Calculations on the reaction Ir(CH2CHCH2)(CO)3(g) + 17/2 O3(g) → Ir(s) + 3 CO2(g) + 3 CO(g) + 17/2 O2(g) + 5/2 H2O(g) with CCSD(T) with measured sublimation enthalpies yield a change in enthalpy on reaction, ΔH, at 298 K of -31.13 eV.
With optB86b-vdW on r2SCAN geometries, we obtain for zinc incorporated on the zirconium sublattice in ZrC (space group No. 225) (remark: not checked against measurements) a dissolution energy of Zn with elemental bulk Zn and Zr as reference states of 6.48 eV.
Calculations on the fragmentation of surface-bound AlH(CH₃)₂ into surface-bound AlH(CH₃) and CH₃ on IrAl(110) with Al/Ir termination and a pre-existing Ir adlayer of 15.6 atoms nm⁻² (1.02 nm² cell) with rev-vdW-DF2 (remark: this method puts whole depositions too far uphill; a bond is so stretched that an adsorbate may be little more than its pieces; a pose with a barely broken bond is lower; an adsorbed state may be short-lived; it may split as it lands) yield a ΔrE for separately adsorbed species of -0.74 eV.
Calculations on the band of the Si-O stretch of OH bonded to Si (mixed with the motion of the slab's own bonds; one mode per cell) at the reacting site before the step O-HfCl3* + H2S → O-HfCl2(SH)* + HCl (earlier: HfCl4 binds at O-H and loses Cl as HCl) on α-cristobalite SiO2(101) with 4.9 single silanols per nm² (1.6 nm² cell) with rev-vdW-DF2 (remark: not checked against measurements) yield an IR intensity per cell with the field normal to the surface of 1.2 km/mol.
Calculations on an O atom (neighbours Zn at 2.01 Å (which has 4 O), Zn at 2.05 Å (4 O), Zn at 2.06 Å (4 O), In at 2.18 Å (5 O)) in amorphous ternary oxide containing indium and zinc in a mole ratio of 1 to 3 (defect-free, quenched sample 5, 1 eV broadening, energy scale calibrated to ZnO's measured peak) with r2SCAN with half a core hole (remark: not checked against measurements; a learned potential made the glass) yield an O K-edge absorption cross section at the 1st of 3 peaks of 1.29 Mb, a peak absorption cross section at the oxygen K edge (2nd peak out of 3) of 0.76 Mb and a photoabsorption cross-section σ at the 3rd of 3 O K-edge peaks of 0.54 Mb.
Calculations on an In atom (bonded to 4 O; 2.59 Å from the defect) at interstitial H (charge -1; as a hydroxyl; nearest metals Ga at 2.3 Å, In at 2.6 Å, In at 2.7 Å, Ga at 2.7 Å and Ga at 2.7 Å) in amorphous ternary oxide containing indium and gallium in a mole ratio of 1 to 1 with r²SCAN (remark: such values missed their lab check, which had only other elements; a learned potential made the glass; metals trap two of the electrons, and in HSE06 such forms are almost never as stable as charge +1; includes a lasting rearrangement of the glass) yield a C_Q(¹¹⁵In) of -176 MHz and an electric field gradient asymmetry parameter of 0.57.
With DD-r2SCAN, we obtain for sodium incorporated on the calcium sublattice in fluorite CaF₂ (net spin 1 μB at charge 0 and 0 μB at charge -1) (remark: such values missed their lab check) a vertical emission energy for radiative capture of an electron by the defect in charge state 0 of 5.71 eV, an E_abs for electron photoemission to the conduction band from q = -1 (vertical) of 12.12 eV, a vertical luminescence energy for valence-band hole capture, initial defect charge -1 of 0.65 eV and a vertical optical ionization energy, hole to the valence band, initial charge state 0 of 7.05 eV.
With PBEsol on r2SCAN geometries, we obtain for rhodium diffusing by the vacancy mechanism in AlTi₂N (space group No. 194) (on Al's site, paired with a vacancy of Al) (remark: the same calculation in r2SCAN missed its lab check) a Q at fixed vacancy concentration of 0.89 eV.
With PBEsol ΔSCF on r2SCAN+rVV10 geometries, we obtain for a surface Ti atom (bonded to H and 9 Ti; 0.1 Å below the adsorbate-free surface's top heavy atom; one of 2 alike) beside reacted SiMe3(NMe2) (split into C5H14NSi (on Ti) and H (on Ti)) on bare Ti(0001) (coverage 0.84 per nm²) (remark: its lab check passed, but had no case like this; other products may be lower) a Ti 2p3/2 binding energy (referenced to the Fermi level, calibrated to one measured line) of 453.67 eV and a Ti 2p3/2 relative binding energy (substrate line set to zero) of -0.06 eV.
With HSE06, we obtain for a Ge atom (bonded to 1 H at 1.68 Å and 3 Si at 2.36 to 2.38 Å; bonded to the added H; 7.5 Å into the Si0.5Ge0.5 from the other interface) at interstitial H (charge +1; 8.3 Å into the Si0.5Ge0.5 from the interface) in a stack of coherent epitaxial Si₀.₅Ge₀.₅ film on Si(001) (remark: one small model of the interface) a net charge on Ge from ground-state IAO population analysis of 0.14 e.
With RPBE//rev-vdW-DF2, we obtain for the reaction Hf(N(CH3)2)3(Cp)* → Hf(N(CH3)2)3* + (Cp)* on Si-terminated HfSi(210) (axes b < c < a) (remark: this method puts whole depositions too far uphill) a ΔrE for separately adsorbed species of -1.31 eV.
Calculations on an O atom (bonded to 1 Ga and 2 Zn; 2.97 Å from the defect) at an O vacancy holding one H (charge -1; as H on metal; the missing O was bonded to 2 In and 2 Zn; nearest metals Zn at 1.8 Å, Zn at 1.9 Å, In at 2.4 Å, In at 3.1 Å and Zn at 3.5 Å) in a-In–Ga–Zn–O with cation ratio In:Ga:Zn = 2:1:3 with r²SCAN (remark: such values missed their lab check; a learned potential made the glass; the structure isn't a minimum in HSE06; it may ionize in a larger cell; metals trap two of the electrons, and in HSE06 such forms are almost never as stable as charge +1) yield a nuclear quadrupole coupling constant C_Q of ¹⁷O of 4.83 MHz and an electric field gradient asymmetry parameter of 0.20.
Calculations on the substitutional Al-S pair (both on Ru sites) in Ru (space group No. 194) (96-site supercell, 3.02 Å apart, on lattice sites 2.65 Å apart, sharing 2 host neighbours) with r²SCAN yield an excess relaxation volume of the pair over the two separated defects combined of 0.1 Å³, a max. displacement of a matrix atom of 0.07 Å, a Bader charge on Al of 1.94 e, a minimum Al-Ru distance of 2.65 Å, a displacement of Al from the ideal lattice site of 0.04 Å and a Bader charge on S of -0.56 e.
Calculations on solid Zr(C6H10NO)2(NEt2)2 (C6H10NO has SMILES CN=C(C)C=C(C)[O-]) (molecular crystal, space group C2/c, 2 formula units per primitive cell) with rev-vdW-DF2 (remark: this method missed its lab check on differences between like compounds) yield a ΔZPE of sublimation of -3.5 kJ/mol.
Calculations on the etch step HBr(g) → Br (on 1 In) + H (on 1 As) (HBr splitting its H-Br bond, starting over In and As) on pristine In₀.₅Ga₀.₅As(110) (1.46 nm² cell) with r2SCAN+rVV10 (remark: the alloy is an ordered stand-in; charges from the smooth valence density) yield a Bader charge summed over all atoms from the incoming gas in the adsorbed-product configuration of -0.76 e.
Calculations on a Zn atom (bonded to 4 O; 3.68 Å from the defect) at an O vacancy (charge 0; the missing O was bonded to 2 In and 2 Zn; nearest metals In at 1.8 Å, Zn at 1.8 Å, Zn at 2.5 Å, In at 2.7 Å and Zn at 3.1 Å) in amorphous ternary oxide containing indium and zinc in a mole ratio of 1 to 2 with HSE06 on r2SCAN geometries (remark: such values missed their lab check; a learned potential made the glass) yield a ⁶⁷Zn quadrupole coupling C_Q (eQV_zz/h) of 25.0 MHz.
Calculations on an O atom (bonded to 2 In and 1 Zn; 3.53 Å from the defect) at an O vacancy with one H 2.6 Å away (charge -1; as H on metal; the missing O was bonded to 2 In and 2 Zn; the metals nearest to the vacant site are In at 1.6 Å, In at 2.0 Å, Zn at 2.2 Å, Zn at 2.3 Å and Ga at 3.4 Å) in amorphous InGaZnO4 of low density (5.24 g/cm³) with r²SCAN (remark: such values missed their lab check; a learned potential made the glass; metals trap two of the electrons, and in HSE06 such forms are almost never as stable as charge +1) yield a nuclear quadrupole coupling constant C_Q of ¹⁷O of 5.27 MHz and an electric field gradient asymmetry parameter of 0.59.
Calculations on Si dangling-bond defect backed by Ge, O and Si, one each, near the interface of HfO₂/SiO₂ on Si₀.₇₅Ge₀.₂₅(001) strained to Si (0.6 Å into the Si0.75Ge0.25 from interface 1, the upper (001) face of Si0.75Ge0.25 against SiO2, total charge 0, reaction: Si-F → bare Si + F in a nearby bond) with HISS (remark: one path at one site in one model; not checked against measurements) yield an energy difference between final and initial states, E_f − Ei of 2.48 eV.
Calculations on the decomposition of SiH₃CH₃* to SiH₂CH₃* + H* over Ni/Si-terminated NiSi(111) in the presence of preadsorbed atomic chlorine (6.9 atoms/nm²) (1.16 nm² cell) with RPBE//rev-vdW-DF2 (remark: the saddle has no imaginary mode on a rigid slab; the surface itself rearranges; any barrier to entering the layer is left out) yield an apparent activation energy relative to the gas-phase reactant of 0.99 eV.
With r²SCAN, we obtain for a struck Sb lattice atom in GaSb (space group No. 216) (bonded to 4 Ga, 144-atom cell at 0 K, kicked about 3° off [110], 33° from pointing at a bonded neighbour, on a line that passes 0.2 Å from the Sb atom 4.3 Å ahead, one trajectory after a recoil of 15.7 eV) (remark: not checked against measurements) a maximum potential energy along the trajectory relative to the perfect crystal of 12.93 eV.
With r2SCAN+rVV10, we obtain for the reaction B-N + HBr → B-Br + H-N of one molecule with one B-N bond in amorphous SiBCN containing 8 atomic percent hydrogen (modeled as Si₂₈B₂₄N₅₄C₈H₁₀) (at one 1.47 Å bond picked for a low product, with the attacked B bonded to 3 N, and the leaving N to 3 B at angles of 96° and 118° to the bond) (remark: the glass is a bond-switching model; this glass's gap and easiest reactions may be those of defects) a zero-point contribution to the precursor-state energy (referenced to the gas-phase molecule and pristine glass) of 0.04 eV.
With optB86b-vdW, we obtain for polar α-In₂Se₃-type monolayer Ga₂S₃ carrying a H-WTe₂ monolayer on top (1×1 on 1×1 cells, the polar layer strained to fit, the polar layer's dipole away from H-WTe2, which lies on its sixfold side) (remark: not checked against measurements; rough, as the gap is nearly or fully closed) a calculated band gap of 0.12 eV.
With ωB97M-V/C-PCM//B3LYP-D4, we obtain for the aqueous-phase peracetic acid oxidation of the Ge-Sn bond in a Ge(OH)₃-SnH₃ cluster representing GeSn (3 further explicit waters, etchant at 1 mol/L, multistep oxidation) (remark: this method missed its lab check) a Gibbs free energy of the intermediate (adduct) relative to the separated reactants at 25 °C of 30.0 kJ/mol and a ΔG_rel(TS2) vs. separated reactants, Sn-O making, Ge-Sn and O-O breaking, 2 H transfers, 25 °C of 88.4 kJ/mol.
Calculations on the complex formed by a vacant carbon site and aluminum incorporated on the silicon sublattice in 4H-SiC (in its lowest form at each charge) with HSE06 (remark: not checked against measurements) yield a change in defect formation energy at -1.5% volumetric strain under hydrostatic deformation, charge state +1, Fermi level at the VBM of 37 meV, a change in defect formation energy at +1.5% volumetric strain under hydrostatic deformation, charge state +1, Fermi level at the VBM of -47 meV, a strain-induced shift in formation energy under -2% in-plane biaxial strain on (001), q = +1, EF = E_VBM of 139 meV, a strain-induced shift in formation energy under +2% in-plane biaxial strain on (001), q = +1, EF = E_VBM of -95 meV, a change in defect formation energy at -1% strain under uniaxial stress along [100] for charge state +1, most favorable orientation, Fermi level at the VBM of 84 meV and a change in defect formation energy at +1% strain under uniaxial stress along [100] for charge state +1, most favorable orientation, Fermi level at the VBM of 3 meV.